(11-20)-oriented ordered In0.5Al0.5Sb surface (space group No. 160), t_film = 4.5 Å by DFT-PBE -> E_vac − E_CBM 3.8 eV
Mo3WSe2Te6, sheet by DFT-r2SCAN (remark: doubtful) -> E_vac − E_CBM 4.6 eV
(11-20)-oriented ordered Sc0.5Ga0.5N surface (space group No. 156), t_film = 10.1 Å by DFT-r2SCAN -> E_vac − E_CBM 2.2 eV
β-gallium(II) telluride, atomically thin sheet, 3-layer stack by DFT (LDA) -> E_vac − E_CBM 4.4 eV
(010)-oriented ordered Mg0.25Cd0.75O surface (space group No. 38), t_film = 8.7 Å by DFT-PBEsol -> E_vac − E_CBM 5.4 eV
epsilon-gallium(II) selenide, atomically thin sheet, 2-layer stack by HSE06@PBE -> E_vac − E_CBM 3.6 eV [measured: GaSe (phase not stated): electron affinity 3.35 eV]
(110)-oriented ordered Sr0.5Ca0.5Te surface (space group No. 123), t_film = 16.2 Å by DFT-PBEsol -> E_vac − E_CBM 2.9 eV
molysite (FeCl3) (space group R-3), sheet, 1 layer by rVV10 (remark: not the ground state) -> E_vac − E_CBM 6.9 eV
CdHgS2 (space group P3m1), (11-20) surface, 6.2 Å film by DFT-HSE06 -> E_vac − E_CBM 3.9 eV
(101)-oriented rutile germania surface (space group No. 136), t_film = 7.3 Å by DFT-r2SCAN -> E_vac − E_CBM 4.7 eV
wurtzite AlSb (space group P63mc), (11-20) surface, 6.5 Å film by HSE06@PBE -> E_vac − E_CBM 4.3 eV [measured: AlSb (zincblende, F-43m): electron affinity 3.65 eV]
(11-20)-oriented Ga3AsSb2 surface (space group No. 156), t_film = 6.3 Å by DFT-PBEsol -> E_vac − E_CBM 4.6 eV
(10-10)-oriented hexagonal diamond silicon surface, 9.9 Å slab, dangling bonds saturated with H by WC -> E_vac − E_CBM 3.8 eV
GaNbC2 (space group P63mc), (10-10) surface, 5.9 Å film by DFT-PBE -> E_vac − E_CBM 3.3 eV
(11-20)-oriented SrLi4CTe surface (space group No. 160), t_film = 4.3 Å by DFT-PBE (remark: doubtful: the cells may differ in a second way, such as a distortion that only some of them made, so their differences needn't come from the stated change) -> E_vac − E_CBM 2.6 eV
(010)-oriented Ga3Al2P4As surface (space group No. 8), t_film = 7.8 Å by WC -> E_vac − E_CBM 4.3 eV
(001)-oriented rock-salt zinc(II) oxide surface (space group No. 225), t_film = 6.4 Å by DFT-PBEsol -> E_vac − E_CBM 4.4 eV [measured: ZnO (P63mc): electron affinity 4.2 eV (approximate)]
(100)-oriented CsRbSe surface (space group No. 129), t_film = 5.7 Å by PW91 -> E_vac − E_CBM 0.5 eV
molybdenum diselenide (MoSe2), atomically thin sheet by SCAN -> E_vac − E_CBM 4.0 eV
(11-20)-oriented wurtzite silver(I) bromide surface (space group No. 186), t_film = 17.4 Å by DFT (LDA) -> E_vac − E_CBM 5.1 eV [measured: AgBr (Fm-3m): electron affinity 3.5 eV (p-type)]
tellurium dioxide (TeO2), (001) thin film, t ≈ 9 Å, outermost Te atoms replaced with Si by DFT-PBE -> E_vac − E_CBM 3.9 eV
bismuth oxyselenide (Bi2O2Se) (space group No. 139), (101) face, t_film = 7.4 Å by DFT-PBEsol -> E_vac − E_CBM 3.1 eV
WSSe (space group No. 6), atomically thin sheet, 2-layer stack by PBE+D3(BJ) (remark: doubtful) -> E_vac − E_CBM 3.7 eV
(11-20)-oriented ordered ZnSe0.5Te0.5 surface (space group No. 160), t_film = 4.1 Å by HSE06@PBE -> E_vac − E_CBM 2.9 eV